Computed values

formula, system, method, remark, result
a-InGaZnO4 model prepared by cooling at 270 K/ps, "Ga atom (bonded to 4 O; 3.09 Å from the defect) at interstitial H (charge -1; as H on metal; nearest metals Ga at 1.7 Å, In at 2.0 Å, In at 2.7 Å, Ga at 3.1 Å and Ga at 3.1 Å)", LAK on r2SCAN geometries, such values missed their lab check; a learned potential made the glass; usually not the lowest form at this charge, ⁷¹Ga quadrupole coupling C_Q (eQV_zz/h) 14.9 MHz
amorphous In-Ga mixed oxide with a molar In-to-Ga ratio of 1:1, "Ga atom (bonded to 4 O; 2.72 Å from the defect) at an O vacancy (charge 0; the missing O was bonded to 1 In and 2 Ga; nearest metals Ga at 1.6 Å, In at 1.6 Å, Ga at 2.7 Å, Ga at 3.0 Å and In at 3.2 Å)", r2SCAN meta-GGA, such values missed their lab check; a learned potential made the glass, ⁷¹Ga quadrupole coupling C_Q (eQV_zz/h) -27.1 MHz; η (EFG) 0.80